DFT (PBEsol) run on monoclinic ordered In0.5Al0.25Ga0.25As0.75Sb0.25 [Pm, #6], Fe_Al defect, on 1 of 4 sublattice sites (remark: doubtful: the moment doesn't fit the electron count, so bands are partly filled on this k-mesh) finished: net spin moment of the cell = 4.003 μB, largest spin moment on one atom = 2.977 μB
PBE+D3(BJ) run on trigonal ordered AlTe0.25Se0.5S0.25 [P3m1, #156], Sb_Se defect (site 1 of 2), on 1 of 8 sublattice sites (remark: doubtful: the moment doesn't fit the electron count, so bands are partly filled on this k-mesh) finished: net spin moment of the cell = 0.558 μB, largest spin moment on one atom = 0.064 μB
BLYP run on monoclinic ordered LuTa0.5Nb0.5O4 [P2, #3], N_O defect (site 1 of 4), on 1 of 16 sublattice sites finished: net spin moment of the cell = 1 μB, largest spin moment on one atom = 0.623 μB
PBE+D3(BJ) run on orthorhombic ordered Ge1.5Si1.5N4 [Imm2, #44], In_Si defect (4-fold site), on 1 of 6 sublattice sites (remark: doubtful) finished: net spin moment of the cell = 0.007 μB, largest spin moment on one atom = 0.001 μB
WC run on rhombohedral Hf3Si3N8 [R3, #146], neutral Va_N defect (next to 2 Si), 28-atom supercell finished: net spin moment of the cell = 1 μB, largest spin moment on one atom = 0.101 μB
DFT (PBE) run on ScCl3, Te_Cl defect in a sheet, on 1 of 24 sublattice sites finished: net spin moment of the cell = 1 μB, largest spin moment on one atom = 0.489 μB
DFT (LDA) run on CsCNS [Pnma], B substituting for C, 1 in 8 finished: net spin moment of the cell = 1 μB, largest spin moment on one atom = 0.566 μB
DFT (PBE) run on tetragonal ordered Hf0.5Zr0.5O2 [P-4m2, #115], neutral Va_Zr defect, 24-atom supercell finished: net spin moment of the cell = 4 μB, largest spin moment on one atom = 0.574 μB
DFT (LDA) run on monoclinic ordered MoSe0.75S1.25 [Cm, #8], Sc_Mo defect (site 2 of 4), x_Sc = 12.5% (remark: doubtful) finished: net spin moment of the cell = 0.020 μB, largest spin moment on one atom = 0.005 μB
DFT (r2SCAN) run on monoclinic SiGeN2O [P2_1, #4], As_O defect, x_As = 16.7% finished: net spin moment of the cell = 1 μB, largest spin moment on one atom = 0.396 μB
DFT (PBE) run on Mn5O8 [C2/m], neutral Mn vacancy (site 1 of 3), 26-atom cell (remark: doubtful: this method may have relaxed the cell to another structure than the given one) finished: net spin moment of the cell = 5 μB, largest spin moment on one atom = 3.580 μB
PBE+D3 run on In4Se3S [P3m1], neutral In vacancy (site 2 of 4), 32-atom cell (remark: doubtful: the moment doesn't fit the electron count, so bands are partly filled on this k-mesh) finished: net spin moment of the cell = 0.536 μB, largest spin moment on one atom = 0.051 μB